First-principles data

* Pt3Na2P in P4332: DFT (r2SCAN) magnetic moment per atom 0.0 μB/atom
* Cs24Sn7As2Te23 in P1: HSEsol magnetic moment per atom 0.0 μB/atom
* PaDyO4 in Fd-3m: DFT (r2SCAN) (remark: 4f moments left out) magnetic moment per atom 0.0 μB/atom
* Hg6Y3Na2Rb in P4/nmm: r2SCAN+rVV10 magnetic moment per atom 0.0 μB/atom
* wolframite-type InVO4 in P2/c: r2SCAN+rVV10 magnetic moment per atom 0.0 μB/atom
* HfCoLa2O6 in P21/c: r2SCAN+U+rVV10 magnetic moment per atom 0.0 μB/atom
* In27Bi25O in P1: r2SCAN+rVV10 magnetic moment per atom 0.0 μB/atom
* Cs2LiPO4 in Pnma: DFT (r2SCAN) magnetic moment per atom 0.0 μB/atom
* PbIr8ThSr2Ge2Si6 in P4/mmm: DFT (r2SCAN) magnetic moment per atom 0.0 μB/atom
* ErCl2 in R3m: r2SCAN+D4 (remark: 4f moments left out) magnetic moment per atom 0.0 μB/atom
* Mn2Al3Si in C2: DFT (r2SCAN) magnetic moment per atom 0.0 μB/atom
* ThO2 in P63/mmc: HSE06+D3 magnetic moment per atom 0.0 μB/atom
* SiAsSe in Pnna: HSE06+D3 magnetic moment per atom 0.0 μB/atom
* GaO2H in R3m: r2SCAN+rVV10 magnetic moment per atom 0.0 μB/atom
* SnW3V2 in P4/nmm: DFT (r2SCAN) (remark: the magnetic order is undecided) magnetic moment per atom 0.0 μB/atom
* NiZnBa2O5 in Pmc21: r2SCAN+U magnetic moment per atom 0.0 μB/atom